Within HSE06, interstitial Si in zinc-blende ZnS (F-43m) (remark: this charge state isn't settled) is found to have a d_min(Si–S), q = 0 of 2.04 Å and a d_min(Si–S), q = -1 of 2.11 Å.